Calculated properties

According to HSE06 on r2SCAN+rVV10 geometries, P21/c ZrO₂ with 9.38% of the cations replaced by Ba, charge-balanced by O vacancies at 4.69% site concentration (σ = 0, single SQS configuration, Zr₂₉Ba₃O₆₁) (remark: not checked against measurements) has a theoretical band gap Eg (counting any defect levels) of 5.08 eV.
At the r2SCAN+rVV10 level, a stack of 5 MoS₂ monolayers arranged as AbA BcB AbA BaB AbA (stacking written from the bottom layer up, anion sites capitalized) (remark: not checked against measurements) shows a theoretical band gap Eg of 1.10 eV.
According to rev-vdW-DF2, parallel-stacked 5-layer WS₂ with an AbA BcB AbA BcB AbA sequence (stacking written from the bottom layer up, anion sites capitalized) (remark: not checked against measurements) has a theoretical band gap Eg of 1.08 eV.
According to HSE06 on r2SCAN+rVV10 geometries, layered hexagonal AlN alloyed with Sc (41.7% of the cation sublattice), flat layers imposed (0% biaxial strain relative to the wurtzite phase's (0001) plane, one Al₂₈Sc₂₀N₄₈ SQS cell) (remark: this method missed its lab check) has a theoretical band gap Eg (counting any defect levels) of 2.29 eV.